With r2SCAN, we obtain for TiCu₂P₂ (space group No. 164) a formation energy of -0.60 eV/atom. Calculations on NdPt₂B₂C (space group No. 139) with r2SCAN yield a formation energy of -0.71 eV/atom. With r2SCAN, we obtain for MgPdPt (space group No. 62) a formation energy of -0.65 eV/atom. With r2SCAN, we obtain for Ac₃Pd₂As₂ (space group No. 166) a formation energy of -1.34 eV/atom. With r2SCAN+rVV10, we obtain for tetragonal BiOI (space group P4/nmm) a formation energy of -1.10 eV/atom. Calculations on Pt₂B (space group No. 194) with r2SCAN yield a formation energy of -0.19 eV/atom. Calculations on TlZn₂TaO₆ (space group No. 146) with r2SCAN+rVV10 yield a formation energy of -1.95 eV/atom. With PBEsol, we obtain for OsZn₄ (space group No. 164) a formation energy of 0.13 eV/atom. With r2SCAN+rVV10, we obtain for LiInSe2 (space group R-3m) a formation energy of -0.99 eV/atom. With r2SCAN+rVV10, we obtain for ZnTiF₆ (space group No. 148) a formation energy of -3.31 eV/atom. Calculations on LaPd₂In (space group No. 194) with r2SCAN yield a formation energy of -0.85 eV/atom. Calculations on Ba₂Pt (space group No. 63) with PBE yield a formation energy of -0.53 eV/atom.